DFT results

Within r2SCAN with HSE06 band edges, F vacancy in SrCF (C2/m) is found to have a (+/0) charge transition level above the VBM of 3.92 eV and a (+/0) charge transition level below the CBM of 1.10 eV. The (100) surface of BiCuMgS3 (P21/m) (ending in S over Mg, from the bulk band edges) was studied in r2SCAN, where its ionization potential equals 4.66 eV.